formula, system, method, remark, "infrared intensity (per cell, summed over both in-plane directions) [km/mol]"
amorphous SiO2 with a surface OH density of 4.1 nm⁻², "band of the Si-O stretch of OH bonded to Hf and Si (one mode per cell) at the reacting site after the step O-H* + O-Hf(OH)3* → (O)2Hf(OH)2* + H2O (earlier: HfCl4 binds at O-H and loses Cl as HCl, then H2O replaces the grafted group's Cl with OH, releasing HCl (three times)), computational cell 1.5 nm² in area", DFT-PBEsol, "not checked against measurements; one small patch, and a learned potential made the glass; the product may have lower forms; rough, from few k-points", 230